DFT results

With DFT (r2SCAN), we obtain for K_Sc in cubic O3Sc2 (Wyckoff 8a site, 6-fold coordinated by O, mean neighbour distance 2.12 Å) a Bader charge of the K atom in charge state -2 of 0.78 e.